Relaxed structures from a DFT study of the reaction Si-H* + BMe3 → Si-BMe2* + CH4 (ligand exchange on a hydrogen-ended surface) on Si(100)-(2×1), with one H on each dimer atom

They can include metastable forms, forms that only their symmetry keeps from distorting, and reference structures, such as a clean host or a free molecule. Many lattices were held, and may come from another functional. Learned potentials proposed many of the starting structures, and made any amorphous part.

A slab (1 B, 3 C, 33 H and 56 Si atoms), relaxed in r2SCAN+rVV10 with the first 32 atoms held:
93
Lattice="10.8715 0 0 0 10.8715 0 0 0 27.5" pbc="T T F"
H 0.806 0.806 6.005
H 6.239 0.804 6
H 1.912 1.912 6.005
H 7.35 1.914 6
H 3.524 3.524 6.005
H 8.957 3.522 6
H 4.63 4.63 6.005
H 10.068 4.632 6
H 0.804 6.239 6
H 6.242 6.242 6.005
H 7.348 7.348 6.005
H 1.914 7.35 6
H 3.522 8.957 6
H 8.959 8.959 6.005
H 4.632 10.068 6
H 10.066 10.066 6.005
Si 0 0 6.928
Si 5.436 0 6.928
Si 2.718 2.718 6.928
Si 8.154 2.718 6.928
Si 0 5.436 6.928
Si 5.436 5.436 6.928
Si 2.718 8.154 6.928
Si 8.154 8.154 6.928
Si 4.077 1.359 8.287
Si 9.513 1.359 8.287
Si 1.359 4.077 8.287
Si 6.795 4.077 8.287
Si 4.077 6.795 8.287
Si 9.513 6.795 8.287
Si 1.359 9.513 8.287
Si 6.795 9.513 8.287
Si 8.13 0.025 9.642
Si 5.46 2.695 9.642
Si 10.847 2.742 9.642
Si 8.177 5.411 9.641
Si 2.695 5.459 9.642
Si 0.023 8.131 9.642
Si 5.412 8.177 9.642
Si 2.74 10.848 9.641
Si 1.358 1.359 10.913
Si 4.079 4.078 10.914
Si 6.795 6.792 10.912
Si 9.513 9.515 10.913
Si 6.797 1.362 11.083
Si 9.51 4.076 11.083
Si 1.359 6.795 11.081
Si 4.076 9.514 11.079
Si -0.001 0.002 12.231
Si 2.719 2.718 12.223
Si 5.439 5.435 12.232
Si 8.155 8.151 12.222
Si 5.435 0.003 12.478
Si 8.153 2.721 12.491
Si 10.869 5.436 12.48
Si 2.718 8.155 12.48
Si 9.592 1.285 13.729
Si 4 1.438 13.717
Si 1.435 4 13.712
Si 6.718 4.157 13.734
Si 4.155 6.721 13.718
Si 9.434 6.873 13.718
Si 6.87 9.434 13.708
Si 1.284 9.59 13.719
Si 2.215 0.506 14.936
Si 0.517 2.211 14.939
Si 4.918 3.23 14.94
Si 3.219 4.934 14.932
Si 7.646 5.952 14.945
Si 5.942 7.652 14.936
Si 10.367 8.659 14.935
Si 8.661 10.355 14.925
H 2.595 0.131 16.331
H 0.159 2.596 16.334
H 5.273 2.852 16.338
H 2.833 5.311 16.323
H 8.027 5.594 16.341
H 5.564 8.038 16.328
H 10.738 8.285 16.332
H 8.265 10.706 16.318
H 8.164 2.599 16.554
C 8.189 2.766 17.644
H 9.1 3.337 17.844
H 5.94 1.01 17.909
H 7.316 3.392 17.857
H 10.311 0.881 18.173
B 8.127 1.351 18.324
C 6.731 0.692 18.595
H 6.744 10.471 18.655
C 9.45 0.669 18.816
H 9.385 10.463 18.992
H 6.42 1.049 19.59
H 9.697 1.136 19.783

A slab (1 B, 3 C, 33 H and 56 Si atoms), relaxed in r2SCAN+rVV10 with the first 32 atoms held:
93
Lattice="10.8715 0 0 0 10.8715 0 0 0 27.5" pbc="T T F"
H 0.806 0.806 6.005
H 6.239 0.804 6
H 1.912 1.912 6.005
H 7.35 1.914 6
H 3.524 3.524 6.005
H 8.957 3.522 6
H 4.63 4.63 6.005
H 10.068 4.632 6
H 0.804 6.239 6
H 6.242 6.242 6.005
H 7.348 7.348 6.005
H 1.914 7.35 6
H 3.522 8.957 6
H 8.959 8.959 6.005
H 4.632 10.068 6
H 10.066 10.066 6.005
Si 0 0 6.928
Si 5.436 0 6.928
Si 2.718 2.718 6.928
Si 8.154 2.718 6.928
Si 0 5.436 6.928
Si 5.436 5.436 6.928
Si 2.718 8.154 6.928
Si 8.154 8.154 6.928
Si 4.077 1.359 8.287
Si 9.513 1.359 8.287
Si 1.359 4.077 8.287
Si 6.795 4.077 8.287
Si 4.077 6.795 8.287
Si 9.513 6.795 8.287
Si 1.359 9.513 8.287
Si 6.795 9.513 8.287
Si 8.131 0.023 9.643
Si 5.461 2.693 9.641
Si 10.848 2.741 9.642
Si 8.177 5.411 9.642
Si 2.693 5.46 9.641
Si 0.021 8.132 9.642
Si 5.413 8.178 9.641
Si 2.743 10.848 9.64
Si 1.36 1.358 10.911
Si 4.077 4.076 10.91
Si 6.797 6.796 10.911
Si 9.512 9.513 10.918
Si 6.795 1.358 11.084
Si 9.509 4.072 11.083
Si 1.357 6.797 11.08
Si 4.08 9.516 11.079
Si 0.003 0.001 12.228
Si 2.72 2.716 12.224
Si 5.436 5.436 12.22
Si 8.149 8.156 12.231
Si 8.155 2.709 12.491
Si 10.866 5.437 12.476
Si 2.72 8.16 12.474
Si 5.439 10.87 12.487
Si 9.589 1.263 13.731
Si 4.001 1.439 13.725
Si 1.43 4 13.704
Si 6.716 4.156 13.714
Si 4.154 6.723 13.706
Si 9.435 6.874 13.72
Si 6.88 9.441 13.729
Si 1.288 9.594 13.715
Si 2.208 0.512 14.94
Si 0.506 2.217 14.932
Si 4.911 3.249 14.926
Si 3.21 4.944 14.919
Si 7.644 5.941 14.933
Si 5.939 7.645 14.933
Si 10.37 8.665 14.927
Si 8.651 10.355 14.991
H 2.584 0.133 16.335
H 0.145 2.621 16.323
H 5.264 2.913 16.337
H 2.835 5.319 16.315
H 8.021 5.543 16.322
H 5.546 8.006 16.328
H 10.764 8.275 16.315
B 8.303 0.065 16.901
H 6.608 1.363 16.994
H 6.083 10.572 16.951
H 10.514 0.178 17.422
C 6.849 0.357 17.377
H 8.228 8.172 17.493
C 9.518 0.298 17.854
H 9.455 1.294 18.313
H 7.281 6.998 18.43
H 6.727 0.404 18.464
C 7.924 7.874 18.498
H 9.431 10.463 18.693
H 7.378 8.691 18.97
H 8.813 7.636 19.083

A slab (1 B, 3 C, 33 H and 56 Si atoms), relaxed in r2SCAN+rVV10 with the first 32 atoms held:
93
Lattice="10.8715 0 0 0 10.8715 0 0 0 27.5" pbc="T T F"
H 0.806 0.806 6.005
H 6.239 0.804 6
H 1.912 1.912 6.005
H 7.35 1.914 6
H 3.524 3.524 6.005
H 8.957 3.522 6
H 4.63 4.63 6.005
H 10.068 4.632 6
H 0.804 6.239 6
H 6.242 6.242 6.005
H 7.348 7.348 6.005
H 1.914 7.35 6
H 3.522 8.957 6
H 8.959 8.959 6.005
H 4.632 10.068 6
H 10.066 10.066 6.005
Si 0 0 6.928
Si 5.436 0 6.928
Si 2.718 2.718 6.928
Si 8.154 2.718 6.928
Si 0 5.436 6.928
Si 5.436 5.436 6.928
Si 2.718 8.154 6.928
Si 8.154 8.154 6.928
Si 4.077 1.359 8.287
Si 9.513 1.359 8.287
Si 1.359 4.077 8.287
Si 6.795 4.077 8.287
Si 4.077 6.795 8.287
Si 9.513 6.795 8.287
Si 1.359 9.513 8.287
Si 6.795 9.513 8.287
Si 8.13 0.023 9.643
Si 5.46 2.693 9.643
Si 10.848 2.74 9.641
Si 8.177 5.411 9.64
Si 2.695 5.458 9.642
Si 0.023 8.131 9.642
Si 5.413 8.178 9.641
Si 2.742 10.849 9.64
Si 1.359 1.359 10.912
Si 4.077 4.075 10.914
Si 6.795 6.794 10.911
Si 9.512 9.512 10.916
Si 6.795 1.358 11.085
Si 9.507 4.071 11.08
Si 1.36 6.795 11.079
Si 4.082 9.518 11.079
Si 0.002 0 12.228
Si 2.719 2.715 12.227
Si 5.439 5.434 12.225
Si 8.152 8.151 12.228
Si 5.438 0.002 12.491
Si 8.151 2.714 12.49
Si 10.868 5.43 12.471
Si 2.724 8.158 12.471
Si 9.594 1.279 13.728
Si 3.999 1.44 13.729
Si 1.428 3.998 13.71
Si 6.713 4.154 13.726
Si 4.156 6.724 13.707
Si 9.435 6.86 13.711
Si 6.872 9.43 13.729
Si 1.293 9.59 13.712
Si 2.212 0.505 14.943
Si 0.512 2.21 14.942
Si 4.903 3.253 14.935
Si 3.206 4.948 14.918
Si 7.649 5.939 14.941
Si 5.943 7.637 14.94
Si 10.386 8.638 14.92
Si 8.69 10.334 14.922
H 2.586 0.124 16.336
H 0.139 2.596 16.334
H 5.238 2.924 16.346
H 2.832 5.326 16.313
H 8.028 5.562 16.335
H 5.557 7.998 16.335
H 10.754 8.27 16.319
H 8.361 10.663 16.339
H 5.678 0.493 16.437
H 7.616 2.437 16.608
C 5.835 0.27 17.499
C 7.8 2.157 17.651
H 5.614 10.085 17.671
H 8.862 2.295 17.872
B 7.236 0.739 18.041
H 5.06 0.847 18.027
H 7.255 2.903 18.251
H 7.757 9.69 19.099
C 7.958 10.764 19.147
H 9.037 0.059 19.218
H 7.536 0.234 20.107

A slab (1 B, 3 C, 33 H and 56 Si atoms), relaxed in r2SCAN+rVV10 with the first 32 atoms held:
93
Lattice="10.8715 0 0 0 10.8715 0 0 0 27.5" pbc="T T F"
H 0.806 0.806 6.005
H 6.239 0.804 6
H 1.912 1.912 6.005
H 7.35 1.914 6
H 3.524 3.524 6.005
H 8.957 3.522 6
H 4.63 4.63 6.005
H 10.068 4.632 6
H 0.804 6.239 6
H 6.242 6.242 6.005
H 7.348 7.348 6.005
H 1.914 7.35 6
H 3.522 8.957 6
H 8.959 8.959 6.005
H 4.632 10.068 6
H 10.066 10.066 6.005
Si 0 0 6.928
Si 5.436 0 6.928
Si 2.718 2.718 6.928
Si 8.154 2.718 6.928
Si 0 5.436 6.928
Si 5.436 5.436 6.928
Si 2.718 8.154 6.928
Si 8.154 8.154 6.928
Si 4.077 1.359 8.287
Si 9.513 1.359 8.287
Si 1.359 4.077 8.287
Si 6.795 4.077 8.287
Si 4.077 6.795 8.287
Si 9.513 6.795 8.287
Si 1.359 9.513 8.287
Si 6.795 9.513 8.287
Si 8.13 0.023 9.642
Si 5.459 2.694 9.641
Si 10.849 2.742 9.642
Si 8.177 5.413 9.641
Si 2.694 5.459 9.642
Si 0.023 8.13 9.642
Si 5.412 8.178 9.642
Si 2.743 10.848 9.64
Si 1.362 1.36 10.911
Si 4.076 4.075 10.913
Si 6.796 6.796 10.913
Si 9.512 9.511 10.915
Si 6.794 1.359 11.082
Si 9.512 4.078 11.08
Si 1.358 6.795 11.082
Si 4.076 9.513 11.082
Si 0.005 -0.001 12.223
Si 2.718 2.717 12.23
Si 5.437 5.434 12.223
Si 8.152 8.153 12.231
Si 5.434 0.001 12.484
Si 8.153 2.72 12.479
Si 10.87 5.436 12.483
Si 2.717 8.155 12.481
Si 9.595 1.285 13.707
Si 3.999 1.437 13.725
Si 1.434 3.999 13.72
Si 6.717 4.156 13.718
Si 4.154 6.716 13.711
Si 9.435 6.872 13.724
Si 6.866 9.434 13.725
Si 1.283 9.592 13.721
Si 2.21 0.507 14.944
Si 0.506 2.209 14.94
Si 4.928 3.231 14.936
Si 3.224 4.931 14.934
Si 7.645 5.942 14.941
Si 5.938 7.638 14.937
Si 10.365 8.663 14.94
Si 8.667 10.367 14.918
H 2.587 0.129 16.338
H 0.12 2.586 16.331
H 5.305 2.87 16.334
H 2.851 5.311 16.328
H 8.018 5.562 16.336
H 5.541 7.996 16.329
H 10.74 8.292 16.336
H 8.302 10.774 16.305
H 5.588 10.111 17.473
H 5.929 0.984 17.629
H 7.532 8.359 17.946
C 6.077 0.001 18.087
H 8.307 1.812 18.434
B 7.57 10.552 18.459
H 9.106 8.902 18.585
C 8.025 9.058 18.629
H 9.594 0.622 18.767
C 8.53 0.844 18.892
H 5.521 0.026 19.038
H 7.711 8.75 19.64
H 8.377 0.98 19.975

A slab (1 B, 3 C, 33 H and 56 Si atoms), relaxed in r2SCAN+rVV10 with the first 32 atoms held:
93
Lattice="10.8715 0 0 0 10.8715 0 0 0 27.5" pbc="T T F"
H 0.806 0.806 6.006
H 6.239 0.804 6
H 1.912 1.912 6.006
H 7.35 1.914 6
H 3.524 3.524 6.006
H 8.957 3.522 6
H 4.63 4.63 6.006
H 10.068 4.632 6
H 0.804 6.239 6
H 6.242 6.242 6.006
H 7.348 7.348 6.006
H 1.914 7.35 6
H 3.522 8.957 6
H 8.959 8.959 6.006
H 4.632 10.068 6
H 10.066 10.066 6.006
Si 0 0 6.928
Si 5.436 0 6.928
Si 2.718 2.718 6.928
Si 8.154 2.718 6.928
Si 0 5.436 6.928
Si 5.436 5.436 6.928
Si 2.718 8.154 6.928
Si 8.154 8.154 6.928
Si 4.077 1.359 8.287
Si 9.513 1.359 8.287
Si 1.359 4.077 8.287
Si 6.795 4.077 8.287
Si 4.077 6.795 8.287
Si 9.513 6.795 8.287
Si 1.359 9.513 8.287
Si 6.795 9.513 8.287
Si 8.131 0.024 9.643
Si 5.46 2.695 9.642
Si 10.848 2.741 9.642
Si 8.178 5.411 9.641
Si 2.695 5.459 9.643
Si 0.024 8.131 9.642
Si 5.413 8.177 9.642
Si 2.741 10.848 9.641
Si 1.358 1.358 10.914
Si 4.079 4.077 10.915
Si 6.795 6.791 10.912
Si 9.513 9.513 10.915
Si 6.796 1.361 11.083
Si 9.511 4.076 11.082
Si 1.359 6.795 11.082
Si 4.076 9.513 11.08
Si 0 0.001 12.231
Si 2.719 2.717 12.225
Si 5.438 5.434 12.231
Si 8.154 8.15 12.223
Si 5.435 0.001 12.479
Si 8.153 2.72 12.488
Si 10.87 5.435 12.48
Si 2.718 8.154 12.482
Si 9.592 1.285 13.726
Si 4 1.436 13.718
Si 1.436 4 13.714
Si 6.718 4.155 13.731
Si 4.155 6.72 13.72
Si 9.434 6.87 13.719
Si 6.869 9.432 13.71
Si 1.283 9.589 13.721
Si 2.213 0.506 14.939
Si 0.516 2.211 14.939
Si 4.921 3.227 14.938
Si 3.222 4.931 14.934
Si 7.646 5.948 14.945
Si 5.943 7.65 14.939
Si 10.365 8.659 14.936
Si 8.661 10.356 14.922
H 2.591 0.13 16.334
H 0.154 2.598 16.332
H 5.278 2.849 16.336
H 2.842 5.306 16.328
H 8.027 5.583 16.34
H 5.565 8.035 16.331
H 10.735 8.288 16.334
H 8.265 10.711 16.314
H 8.16 2.569 16.569
C 8.172 2.697 17.665
H 5.966 0.878 17.867
H 7.286 3.298 17.894
H 9.072 3.277 17.89
H 10.338 0.849 18.122
B 8.142 1.258 18.295
C 6.76 0.561 18.551
H 6.798 10.34 18.581
C 9.481 0.581 18.75
H 9.439 10.366 18.858
H 6.433 0.884 19.553
H 9.717 0.99 19.745

A slab (1 B, 2 C, 29 H and 56 Si atoms), relaxed in r2SCAN+rVV10 with the first 32 atoms held:
88
Lattice="10.8715 0 0 0 10.8715 0 0 0 27.5" pbc="T T F"
H 0.806 0.806 6.005
H 6.239 0.804 6
H 1.912 1.912 6.005
H 7.35 1.914 6
H 3.524 3.524 6.005
H 8.957 3.522 6
H 4.63 4.63 6.005
H 10.068 4.632 6
H 0.804 6.239 6
H 6.242 6.242 6.005
H 7.348 7.348 6.005
H 1.914 7.35 6
H 3.522 8.957 6
H 8.959 8.959 6.005
H 4.632 10.068 6
H 10.066 10.066 6.005
Si 0 0 6.928
Si 5.436 0 6.928
Si 2.718 2.718 6.928
Si 8.154 2.718 6.928
Si 0 5.436 6.928
Si 5.436 5.436 6.928
Si 2.718 8.154 6.928
Si 8.154 8.154 6.928
Si 4.077 1.359 8.287
Si 9.513 1.359 8.287
Si 1.359 4.077 8.287
Si 6.795 4.077 8.287
Si 4.077 6.795 8.287
Si 9.513 6.795 8.287
Si 1.359 9.513 8.287
Si 6.795 9.513 8.287
Si 8.13 0.024 9.642
Si 5.46 2.693 9.64
Si 10.848 2.742 9.643
Si 8.178 5.41 9.641
Si 2.694 5.46 9.641
Si 0.022 8.132 9.641
Si 5.412 8.178 9.641
Si 2.74 10.848 9.641
Si 1.358 1.358 10.914
Si 4.078 4.075 10.91
Si 6.796 6.793 10.909
Si 9.512 9.513 10.915
Si 6.794 1.359 11.082
Si 9.511 4.074 11.084
Si 1.357 6.796 11.08
Si 4.075 9.514 11.08
Si 10.869 0.001 12.231
Si 2.72 2.717 12.224
Si 5.436 5.435 12.221
Si 8.151 8.152 12.224
Si 8.154 2.712 12.489
Si 10.868 5.44 12.48
Si 2.715 8.157 12.479
Si 5.436 10.869 12.481
Si 9.583 1.266 13.732
Si 4.002 1.437 13.721
Si 1.433 4 13.709
Si 6.717 4.156 13.715
Si 4.151 6.718 13.709
Si 9.435 6.879 13.721
Si 6.88 9.44 13.713
Si 1.28 9.592 13.721
Si 2.209 0.51 14.937
Si 0.506 2.214 14.93
Si 4.923 3.237 14.933
Si 3.219 4.933 14.927
Si 7.643 5.947 14.932
Si 5.939 7.649 14.922
Si 10.356 8.676 14.938
Si 8.632 10.364 14.99
H 2.583 0.135 16.334
H 0.152 2.616 16.324
H 5.295 2.879 16.334
H 2.843 5.311 16.322
H 8.013 5.569 16.329
H 5.554 8.01 16.319
H 10.749 8.283 16.325
H 5.901 0.292 16.423
B 8.115 0.092 16.859
C 6.607 0.157 17.248
H 10.216 0.094 17.716
H 6.387 10.03 17.662
H 9.299 1.589 17.805
C 9.214 0.493 17.889
H 6.383 0.873 18.046
H 8.916 0.301 18.927

A slab (1 B, 2 C, 29 H and 56 Si atoms), relaxed in r2SCAN+rVV10 with the first 32 atoms held:
88
Lattice="10.8715 0 0 0 10.8715 0 0 0 27.5" pbc="T T F"
H 0.806 0.806 6.005
H 6.239 0.804 6
H 1.912 1.912 6.005
H 7.35 1.914 6
H 3.524 3.524 6.005
H 8.957 3.522 6
H 4.63 4.63 6.005
H 10.068 4.632 6
H 0.804 6.239 6
H 6.242 6.242 6.005
H 7.348 7.348 6.005
H 1.914 7.35 6
H 3.522 8.957 6
H 8.959 8.959 6.005
H 4.632 10.068 6
H 10.066 10.066 6.005
Si 0 0 6.928
Si 5.436 0 6.928
Si 2.718 2.718 6.928
Si 8.154 2.718 6.928
Si 0 5.436 6.928
Si 5.436 5.436 6.928
Si 2.718 8.154 6.928
Si 8.154 8.154 6.928
Si 4.077 1.359 8.287
Si 9.513 1.359 8.287
Si 1.359 4.077 8.287
Si 6.795 4.077 8.287
Si 4.077 6.795 8.287
Si 9.513 6.795 8.287
Si 1.359 9.513 8.287
Si 6.795 9.513 8.287
Si 8.13 0.024 9.642
Si 5.46 2.694 9.641
Si 10.848 2.741 9.642
Si 8.177 5.41 9.641
Si 2.694 5.459 9.641
Si 0.022 8.131 9.641
Si 5.413 8.178 9.641
Si 2.741 10.848 9.641
Si 1.359 1.359 10.913
Si 4.077 4.076 10.911
Si 6.796 6.794 10.91
Si 9.511 9.512 10.915
Si 6.794 1.359 11.083
Si 9.51 4.072 11.084
Si 1.357 6.796 11.08
Si 4.078 9.515 11.08
Si 0 0 12.228
Si 2.719 2.718 12.225
Si 5.436 5.436 12.223
Si 8.149 8.154 12.226
Si 5.436 -0.001 12.484
Si 8.154 2.71 12.49
Si 10.867 5.437 12.478
Si 2.718 8.157 12.476
Si 9.585 1.263 13.73
Si 4.001 1.439 13.723
Si 1.431 4 13.71
Si 6.717 4.156 13.717
Si 4.151 6.719 13.711
Si 9.435 6.875 13.717
Si 6.878 9.441 13.719
Si 1.284 9.593 13.716
Si 2.208 0.511 14.939
Si 0.503 2.214 14.933
Si 4.921 3.239 14.934
Si 3.216 4.935 14.927
Si 7.643 5.948 14.933
Si 5.939 7.649 14.926
Si 10.365 8.668 14.928
Si 8.644 10.355 14.985
H 2.581 0.132 16.335
H 0.14 2.612 16.326
H 5.289 2.883 16.336
H 2.841 5.313 16.323
H 8.015 5.569 16.33
H 5.556 8.014 16.324
H 10.755 8.28 16.318
H 6.04 0.465 16.561
B 8.239 0.06 16.884
C 6.761 0.224 17.348
H 10.425 0.246 17.469
H 6.468 10.094 17.708
C 9.419 0.221 17.894
H 6.622 0.909 18.192
H 9.287 1.084 18.557
H 9.379 10.208 18.55

A slab (1 B, 2 C, 29 H and 56 Si atoms), relaxed in r2SCAN+rVV10 with the first 32 atoms held:
88
Lattice="10.8715 0 0 0 10.8715 0 0 0 27.5" pbc="T T F"
H 0.806 0.806 6.005
H 6.239 0.804 6
H 1.912 1.912 6.005
H 7.35 1.914 6
H 3.524 3.524 6.005
H 8.957 3.522 6
H 4.63 4.63 6.005
H 10.068 4.632 6
H 0.804 6.239 6
H 6.242 6.242 6.005
H 7.348 7.348 6.005
H 1.914 7.35 6
H 3.522 8.957 6
H 8.959 8.959 6.005
H 4.632 10.068 6
H 10.066 10.066 6.005
Si 0 0 6.928
Si 5.436 0 6.928
Si 2.718 2.718 6.928
Si 8.154 2.718 6.928
Si 0 5.436 6.928
Si 5.436 5.436 6.928
Si 2.718 8.154 6.928
Si 8.154 8.154 6.928
Si 4.077 1.359 8.287
Si 9.513 1.359 8.287
Si 1.359 4.077 8.287
Si 6.795 4.077 8.287
Si 4.077 6.795 8.287
Si 9.513 6.795 8.287
Si 1.359 9.513 8.287
Si 6.795 9.513 8.287
Si 8.13 0.023 9.642
Si 5.46 2.693 9.641
Si 10.848 2.742 9.641
Si 8.177 5.413 9.641
Si 2.694 5.46 9.642
Si 0.022 8.131 9.641
Si 5.412 8.177 9.642
Si 2.743 10.848 9.641
Si 1.36 1.358 10.91
Si 4.077 4.075 10.911
Si 6.795 6.795 10.914
Si 9.511 9.512 10.915
Si 6.794 1.36 11.082
Si 9.51 4.077 11.08
Si 1.357 6.796 11.081
Si 4.078 9.514 11.084
Si 0 0.002 12.225
Si 2.717 2.718 12.222
Si 5.436 5.433 12.225
Si 8.153 8.153 12.231
Si 5.44 -0.001 12.487
Si 8.154 2.717 12.483
Si 10.867 5.437 12.479
Si 2.713 8.157 12.48
Si 9.584 1.272 13.713
Si 3.996 1.435 13.718
Si 1.433 4.001 13.711
Si 6.714 4.151 13.723
Si 4.152 6.719 13.708
Si 9.432 6.87 13.722
Si 6.884 9.44 13.729
Si 1.273 9.589 13.721
Si 2.203 0.509 14.934
Si 0.501 2.212 14.923
Si 4.914 3.23 14.934
Si 3.218 4.935 14.927
Si 7.641 5.942 14.939
Si 5.938 7.645 14.929
Si 10.348 8.667 14.936
Si 8.658 10.389 14.987
H 2.58 0.138 16.331
H 0.139 2.598 16.32
H 5.27 2.86 16.336
H 2.842 5.313 16.322
H 8.014 5.567 16.336
H 5.537 7.999 16.323
H 10.741 8.277 16.324
H 7.831 2.24 16.398
B 8.053 0.032 16.853
C 7.971 1.543 17.23
H 8.964 1.782 17.65
H 8.073 8.806 17.708
H 6.573 9.71 17.831
C 7.67 9.805 17.891
H 7.247 1.765 18.021
H 7.883 10.101 18.924

A slab (1 B, 2 C, 29 H and 56 Si atoms), relaxed in r2SCAN+rVV10 with the first 32 atoms held:
88
Lattice="10.8715 0 0 0 10.8715 0 0 0 27.5" pbc="T T F"
H 0.806 0.806 6.006
H 6.239 0.804 6
H 1.912 1.912 6.006
H 7.35 1.914 6
H 3.524 3.524 6.006
H 8.957 3.522 6
H 4.63 4.63 6.006
H 10.068 4.632 6
H 0.804 6.239 6
H 6.242 6.242 6.006
H 7.348 7.348 6.006
H 1.914 7.35 6
H 3.522 8.957 6
H 8.959 8.959 6.006
H 4.632 10.068 6
H 10.066 10.066 6.006
Si 0 0 6.928
Si 5.436 0 6.928
Si 2.718 2.718 6.928
Si 8.154 2.718 6.928
Si 0 5.436 6.928
Si 5.436 5.436 6.928
Si 2.718 8.154 6.928
Si 8.154 8.154 6.928
Si 4.077 1.359 8.287
Si 9.513 1.359 8.287
Si 1.359 4.077 8.287
Si 6.795 4.077 8.287
Si 4.077 6.795 8.287
Si 9.513 6.795 8.287
Si 1.359 9.513 8.287
Si 6.795 9.513 8.287
Si 8.13 0.023 9.643
Si 5.46 2.693 9.641
Si 10.848 2.741 9.642
Si 8.178 5.413 9.641
Si 2.694 5.46 9.642
Si 0.022 8.132 9.642
Si 5.413 8.177 9.643
Si 2.744 10.848 9.642
Si 1.36 1.357 10.911
Si 4.077 4.075 10.91
Si 6.796 6.795 10.914
Si 9.512 9.512 10.916
Si 6.795 1.359 11.083
Si 9.51 4.077 11.08
Si 1.357 6.796 11.08
Si 4.079 9.513 11.084
Si 0 0.002 12.226
Si 2.718 2.717 12.223
Si 5.437 5.432 12.224
Si 8.153 8.153 12.231
Si 8.155 2.717 12.483
Si 10.868 5.437 12.479
Si 2.713 8.157 12.48
Si 5.441 10.87 12.488
Si 9.583 1.272 13.715
Si 3.997 1.434 13.718
Si 1.434 4.001 13.712
Si 6.715 4.151 13.723
Si 4.152 6.717 13.707
Si 9.432 6.87 13.722
Si 6.884 9.439 13.73
Si 1.274 9.589 13.722
Si 2.204 0.509 14.934
Si 0.502 2.212 14.925
Si 4.917 3.229 14.935
Si 3.22 4.934 14.929
Si 7.64 5.942 14.939
Si 5.936 7.644 14.93
Si 10.349 8.666 14.937
Si 8.658 10.388 14.988
H 2.581 0.137 16.331
H 0.141 2.597 16.322
H 5.277 2.858 16.336
H 2.844 5.313 16.323
H 8.015 5.567 16.336
H 5.53 7.998 16.322
H 10.743 8.277 16.326
H 7.856 2.222 16.471
B 8.049 0 16.861
C 7.992 1.5 17.281
H 8.993 1.711 17.696
H 8.01 8.746 17.653
H 6.544 9.701 17.83
C 7.644 9.753 17.869
H 7.28 1.712 18.086
H 7.888 10.014 18.905

A slab (1 B, 2 C, 29 H and 56 Si atoms), relaxed in r2SCAN+rVV10 with the first 32 atoms held:
88
Lattice="10.8715 0 0 0 10.8715 0 0 0 27.5" pbc="T T F"
H 0.806 0.806 6.005
H 6.239 0.804 6
H 1.912 1.912 6.005
H 7.35 1.914 6
H 3.524 3.524 6.005
H 8.957 3.522 6
H 4.63 4.63 6.005
H 10.068 4.632 6
H 0.804 6.239 6
H 6.242 6.242 6.005
H 7.348 7.348 6.005
H 1.914 7.35 6
H 3.522 8.957 6
H 8.959 8.959 6.005
H 4.632 10.068 6
H 10.066 10.066 6.005
Si 0 0 6.928
Si 5.436 0 6.928
Si 2.718 2.718 6.928
Si 8.154 2.718 6.928
Si 0 5.436 6.928
Si 5.436 5.436 6.928
Si 2.718 8.154 6.928
Si 8.154 8.154 6.928
Si 4.077 1.359 8.287
Si 9.513 1.359 8.287
Si 1.359 4.077 8.287
Si 6.795 4.077 8.287
Si 4.077 6.795 8.287
Si 9.513 6.795 8.287
Si 1.359 9.513 8.287
Si 6.795 9.513 8.287
Si 8.13 0.024 9.643
Si 5.46 2.694 9.642
Si 10.848 2.74 9.642
Si 8.178 5.408 9.641
Si 2.694 5.459 9.642
Si 0.022 8.131 9.641
Si 5.413 8.177 9.64
Si 2.741 10.848 9.641
Si 1.357 1.357 10.914
Si 4.076 4.075 10.913
Si 6.795 6.792 10.908
Si 9.512 9.512 10.915
Si 6.794 1.359 11.084
Si 9.509 4.069 11.084
Si 1.357 6.795 11.08
Si 4.078 9.515 11.078
Si 10.87 0 12.231
Si 2.717 2.715 12.227
Si 5.436 5.435 12.223
Si 8.149 8.152 12.223
Si 8.154 2.708 12.494
Si 10.866 5.433 12.475
Si 2.719 8.157 12.474
Si 5.437 10.87 12.483
Si 9.585 1.26 13.737
Si 4 1.436 13.724
Si 1.427 3.997 13.711
Si 6.716 4.156 13.72
Si 4.153 6.721 13.71
Si 9.434 6.871 13.712
Si 6.881 9.44 13.716
Si 1.286 9.591 13.715
Si 2.209 0.508 14.94
Si 0.504 2.21 14.938
Si 4.913 3.244 14.929
Si 3.211 4.94 14.923
Si 7.644 5.948 14.932
Si 5.941 7.65 14.926
Si 10.367 8.66 14.921
Si 8.647 10.346 14.989
H 2.586 0.128 16.335
H 0.138 2.604 16.332
H 5.264 2.901 16.338
H 2.838 5.315 16.319
H 8.019 5.571 16.328
H 5.562 8.016 16.325
H 10.754 8.266 16.31
H 5.991 10.719 16.761
B 8.24 10.839 16.914
H 6.692 1.402 17.138
C 6.787 0.322 17.342
H 10.419 0.069 17.549
C 9.405 10.848 17.948
H 6.589 0.199 18.413
H 9.353 9.852 18.422
H 9.26 0.698 18.759
